crystal & symmetry & case & functional & remark & result \\
\hline
oxygen vacancy in amorphous indium–gallium–zinc oxide (In:Ga:Zn atomic ratio 4:2:3) & - & - & hybrid DFT (HSE06) & a learned potential made the glass; not checked against measurements; the RPA puts such levels lower in energy & sample-to-sample standard deviation of the +2/0 charge-state transition level, between the ground-state sites of each charge 0.10 eV \\
L12 YPd3 & Pm-3m, No. 221 & - & r2SCAN + Boltzmann transport with electron-phonon scattering & this method missed its lab check on Hall coefficients for a constant mean free path & ordinary Hall coefficient for ωcτ ≪ 1 at 295 K (RH < 0 for electrons) 1.71 ×10⁻¹⁰ m³/C; Hall mobility limited by electron-phonon scattering at T = 295 K 25 cm²/Vs \\
reaction AlH(dmap)* → AlH* + dmap* on Al-terminated θ-CuAl2(001) & - & dmap: 1-dimethylamino-2-propoxide & r2SCAN+rVV10//rev-vdW-DF2 & this method puts whole depositions too far uphill & reaction energy relative to isolated adsorbed species, without coadsorbate interactions 0.11 eV \\
Si vacancy with added 3 H near the interface of SiO2 on the polar faces of 4H-SiC & - & 3.2 Å into the 4H-SiC from interface 1, the Si face, (0001), of 4H-SiC against SiO2 & hybrid DFT (HSE06) & one site in one model; not checked against measurements & binding energy (positive if bound) relative to 3 separate atoms of interstitial H 7.0 Å into the 4H-SiC (Fermi level at the CBM of 4H-SiC) 7.36 eV \\
wurtzite AlN with Sc on 33.3% of the cation sites & - & (0001) film at +3% biaxial strain, one quasi-random Al32Sc16N48 cell & DFT (r2SCAN) & the same calculation in HSE06 missed its lab check & computed bandgap (counting any defect levels) 3.0 eV \\
a free-standing (001) film of 3 cation layers cut from θ (C2/m) Al2O3 & - & indexed on a 11.8 × 2.9 × 5.6 Å cell, bare & r2SCAN+rVV10 & not checked against measurements & effective coordination number (ECoN) of cation layer 1 from the higher-vacuum-level surface 3.9; effective coordination number (ECoN) of cation layer 2 from the higher-vacuum-level surface 4.8; effective coordination number (ECoN) of cation layer 3 from the higher-vacuum-level surface 4.2 \\
electron-induced cleavage of a free RuF3(OH) molecule into neutral RuF3, the OH⁺ fragment ion and 2 outgoing electrons & - & - & CCSD(T)//ωB97X-D3(BJ) & not checked against measurements; a ground state's spin is unsure & thermodynamic threshold energy at 0 K 15.72 eV \\
splitting of Ta(CH3O)5* into Ta(CH3O)4* and CH3O* on the TaSi2(10-12) surface with silicon as the outermost layer & - & - & rev-vdW-DF2 & this method missed its lab check & transition-state energy relative to the adsorbed reactant 0.01 eV; apparent activation barrier, referenced to the gas-phase reactant -1.73 eV \\
Y substituting for Hf at the 180° domain wall on (010) in ferroelectric orthorhombic (Pca2_1) Hf0.5Zr0.5O2 & - & with the tetragonal pattern kept and the polar layers in register, cations ordered in planes that alternate along c, at +1% biaxial strain across the polar axis, charge -1, defect at (0, 0, 0) of the non-polar parent's cell, one defect per 53 Å² of wall, wall moving with oxygen staying in its cation tetrahedron & r2SCAN on r2SCAN+rVV10 geometries & not checked against measurements & domain-wall motion barrier without the defect, for the same wall area 0.203 eV \\
bare rutile SnO2(110) & - & reaction MoO2Cl2 → MoO2Cl* + Cl* (dissociative adsorption), 1.29 nm² cell & r2SCAN+rVV10 & sensitive to the slab's thickness & r(Mo-O), bond formed, in the product geometry 1.88 Å; r(Cl-Sn), bond formed, in the product geometry 2.36 Å \\
amorphous InGaZnO4 with a low mass density of 4.75 g cm⁻³ & - & O atom (bonded to 1 Ga and 2 Zn; 2.68 Å from the defect) at an O vacancy holding one H (charge -1; as H on metal; the missing O was bonded to 3 In; nearest metals In at 1.6 Å, In at 1.9 Å, In at 2.1 Å, Zn at 3.0 Å and Zn at 3.3 Å) & LAK on r2SCAN geometries & such values missed their lab check; a learned potential made the glass; it may ionize in a larger cell; metals trap two of the electrons, and in HSE06 such forms are almost never as stable as charge +1; the sign means little, as η is near 1 & ¹⁷O quadrupole coupling constant (C_Q) 4.32 MHz \\
Mo(PF3)6(g) + 2 SiH3CH3(g) → MoSi2(s) + 6 PF3(g) + 2 H2(g) + 2 CH4(g) & - & - & rev-vdW-DF2 & this method missed its lab check, putting depositions too far uphill & reaction energy (electronic) 0.75 eV; Gibbs free energy change at 200 °C for gaseous reactants and products each at 1 bar -4.44 eV; Gibbs free energy change at 300 °C for gaseous reactants and products each at 1 bar -5.44 eV; Gibbs free energy change at 400 °C for gaseous reactants and products each at 1 bar -6.42 eV \\